Simulation summary

With r2SCAN+SOC, we obtain for a neutral lead vacancy (site 2 of 2) in Pb₃Sn₂S₅ [Immm, #71] (vs. pure elements, 30 atoms/cell) (remark: doubtful: it includes the strain energy of another functional's geometry) a formation energy E_f of 1.01 eV.

With rev-vdW-DF2, we obtain for MoVW₂Se₈ [P2, #3] an electronic DOS in a window of about ±0.4 eV centered on the Fermi energy of 0.404 states/eV per atom.

With HSE06, we obtain for the (010) facet of TaNiP [Pnma, #62] (thickness t = 7.1 Å) (remark: doubtful: it includes the strain energy of another functional's geometry) an E_surf of 2.41 J/m².

With r2SCAN, we obtain for PtPd₆Au [P4/mmm, #123] an electronic DOS in a window of about ±0.4 eV centered on the Fermi energy of 1.500 states/eV per atom.

Calculations on Ta₂CSeTe [P3m1, #156] with MVS yield an electronic DOS in a window of about ±0.4 eV centered on the Fermi energy of 0.206 states/eV per atom.

Calculations on CsYbI₃ [Pnma, #62] with PBEsol yield a theoretical largest energy gap near the Fermi level of 0.997 eV and a theoretical HOMO-LUMO energy gap ΔEHL of 0.997 eV.

Calculations on the (010) facet of Y₆CSe₃S₂ [C2/m, #12] (thickness t = 5.8 Å) with PBEsol yield a theoretical band gap of 0.00 eV.

Calculations on Zr₆NbBi [Amm2, #38] with PET-OMat-S (machine-learned potential) yield a bulk modulus K of 90 GPa.